DFT results

At the r2SCAN+rVV10 level, neutral V_B in GaAl2BN4 (Pm) (32-atom supercell) (remark: doubtful: a reported test of magnetic order or of stability may not show what is said of it) shows a displacement d_max of the most displaced host atom of 1.005 angstrom. At the DFT-r2SCAN level, neutral In_i in In3AlGa2P6 (P31m) (36-atom supercell) shows a displacement d_max of the most displaced host atom of 0.234 angstrom. At the DFT-PBE level, neutral N_i in WTi3Si4 (Pmm2) ((001) biaxial strain ε = -0.5% (a {10-10} plane of the underlying hexagonal structure), 32 atoms per cell) shows a displacement d_max of the most displaced host atom of 0.216 angstrom. According to DFT-PBEsol, a neutral O interstitial in Sn2GeSiO8 (Cmm2) (48-atom cell) has a displacement d_max of the most displaced host atom of 0.524 angstrom.